Computed values

- germanium (space group Fd-3m) substitutionally doped with manganese to 6.8×10²⁰ atoms/cm³ (1.56 atomic percent), periodic array of neutral dopants, at the undoped r2SCAN lattice, no spin-orbit coupling, conduction band edge taken at L: TASK on r²SCAN geometries (remark: not checked against measurements; its carriers are neither clearly free nor bound; the valence band edge is ill-defined) computed ⟨E⟩ − Ev of the majority-spin impurity band in the bandgap 0.12 eV, computed lowest energy of the dopant-induced majority-spin band in the gap, referenced to the top of the valence band -0.09 eV, computed top of the majority-spin in-gap impurity band relative to the VBM 0.43 eV, fractional occupancy f of the majority-spin impurity band within the gap 1 %, fraction of the majority-spin in-gap impurity band localized on Mn 14 %, weight on the first coordination shell of Mn of the majority-spin impurity band (IB) within the bandgap 23 %
- α-phase Ga2O3 (space group R-3c) with 3.12% of the Ga atoms replaced by W (1.3×10²¹ cm⁻³), periodic array of neutral dopants, at the undoped r2SCAN lattice, site symmetry 3, no spin-orbit coupling: HSE06 on r²SCAN geometries (remark: not checked against measurements) computed ⟨E⟩ − Ev of the majority-spin impurity band in the bandgap 3.76 eV, computed lowest energy of the dopant-induced majority-spin band in the gap, referenced to the top of the valence band 3.71 eV, computed top of the majority-spin in-gap impurity band relative to the VBM 3.85 eV, fractional occupancy f of the majority-spin impurity band within the gap 100 %, fraction of the majority-spin in-gap impurity band localized on W 78 %, weight on the first coordination shell of W of the majority-spin impurity band (IB) within the bandgap 13 %
- ZnO:Mo (P6₃mc) with [Mo] = 5.9×10²⁰ cm⁻³ (1.39% of Zn sites), periodic array of neutral dopants, at the undoped r2SCAN lattice, site symmetry 3m, no spin-orbit coupling: LAK on r²SCAN geometries (remark: not checked against measurements) computed ⟨E⟩ − Ev of the majority-spin impurity band in the bandgap 0.67 eV, computed lowest energy of the dopant-induced majority-spin band in the gap, referenced to the top of the valence band 0.66 eV, computed top of the majority-spin in-gap impurity band relative to the VBM 0.67 eV, fractional occupancy f of the majority-spin impurity band within the gap 100 %, fraction of the majority-spin in-gap impurity band localized on Mo 68 %, weight on the first coordination shell of Mo of the majority-spin impurity band (IB) within the bandgap 20 %
- Zr-substituted GaAs (F-43m, 1.56% Zr occupancy on the Ga site, 3.4×10²⁰ cm⁻³), periodic array of neutral dopants, at the undoped r2SCAN lattice, no spin-orbit coupling: TASK on r²SCAN geometries (remark: not checked against measurements) computed ⟨E⟩ − Ev of the majority-spin impurity band in the bandgap 1.37 eV, computed lowest energy of the dopant-induced majority-spin band in the gap, referenced to the top of the valence band 1.27 eV, computed top of the majority-spin in-gap impurity band relative to the VBM 1.45 eV, fractional occupancy f of the majority-spin impurity band within the gap 50 %, fraction of the majority-spin in-gap impurity band localized on Zr 70 %, weight on the first coordination shell of Zr of the majority-spin impurity band (IB) within the bandgap 4 %